| Formula | Symmetry | Method | Remark | Formation energy referenced to the C2/m phases of LiNbO3 and LiTaO3 [meV atom⁻¹] |
|---|---|---|---|---|
| lithium tantalum niobium oxide Li2TaNbO6 | C2, #5 | DFT-r2SCAN | doubtful: it includes the strain energy of another functional's geometry | 0.818 |